Simulation summary

SiHMe3 adsorbed on α-quartz SiO2(0001) with 9.7 geminal silanols per nm² (non-dissociative adsorption, θ = 0.70 nm⁻²) was studied in r2SCAN+rVV10, where its substrate deformation energy E_def,sub equals 0.01 eV, its E_def(adsorbate) equals 0.00 eV, its interaction energy between the deformed adsorbate and the deformed surface equals -0.41 eV and its non-local dispersion part of the adsorption energy equals -0.25 eV.